Calculated properties

crystal; space group; case; functional; result
HfAg2BeTe3Se; No. 1; -; PBE0; volume 28.7 Å³ per atom
CoTa4Si; No. 97; +0.8% [110] uniaxial strain; HSE03+SOC; calculated band gap 0.00 eV
D019 GaFe3; -; -0.8% [0001] uniaxial strain; DFT-PBEsol; lowest optical phonon at the zone centre (negative if imaginary) 138.4 cm⁻¹
ordered ZnGa0.5Al1.5O4; No. 166; biaxial ε∥ = +2.4%, (0001) plane; DFT-PBEsol; "lowest optical phonon at the zone centre (negative if imaginary) 171.8 cm⁻¹; mean lattice thermal conductivity at 300 K 18.33 W/(m K); lattice thermal conductivity across the c axis at 300 K 17.68 W/(m K); lattice thermal conductivity along the c axis at 300 K 19.63 W/(m K); mean lattice thermal conductivity at 300 K with a single isotope of each element 18.67 W/(m K)"
AlGa2AsN2; No. 156; -; r2SCAN+SOC; density of states within about 0.2 eV of the Fermi level 0.112 states/eV per atom
RuMo; No. 51; -; PET-OMAD-S (machine-learned potential); bulk modulus 286 GPa
GeSc2Te4; No. 166; biaxial ε∥ = +1%, (0001) plane; rVV10; "energy relative to the unstrained cell 1.451 meV/atom; mean in-plane stress, positive in tension 0.765 GPa"
HfSnS4; No. 160; -; optB88-vdW; volume 22.4 Å³ per atom
ZnAg2Sr3; No. 10; -; rev-vdW-DF2; density of states within about 0.4 eV of the Fermi level 0.760 states/eV per atom
TaCsOI3Br; No. 1; -; vdW-DF3-opt1; volume 32.2 Å³ per atom
AlIn2P2Sb; No. 164; -; PET-MAD-S 1.6 (machine-learned potential); lowest optical phonon at the zone centre (negative if imaginary) 55.26 cm⁻¹
PtNa2I6; No. 148; -; DD-r2SCANH; calculated band gap 2.08 eV
CsKLi2ZrSe4; P2; -; DD-RSH-CAM; calculated smallest direct gap 4.375 eV
NbCuNa2S4; No. 121; -; DFT-HSE06; "density 2.817 g/cm³; mean distance to the nearest neighbour 2.408 Å; lattice constant a 5.532 Å; lattice constant c 12.74 Å; mean distance from the Nb site to its 4 nearest neighbours 2.281 Å"
HfAu4; I4/m; -; r2SCAN+SOC; volume 17.7 Å³ per atom
zincblende Si0.5Ge0.5; No. 216; +2.4% [001] uniaxial strain; GFN1-xTB (tight binding); volume 23.3 Å³ per atom